DFT results

At the PBEsol level, rhombohedral Fe6NO (space group R-3, rhombohedral) shows a bulk modulus B of 180 GPa.